First-principles data

crystal, system, method, remark, relative electronic energy of the singlet (triplet = 0) [eV]
gaseous Bi(NH2), name: amidobismuth, B2GP-PLYP-D3(BJ)//ωB97X-D3(BJ), "the singlet is spin-contaminated, so the true gap is probably about twice this", 0.25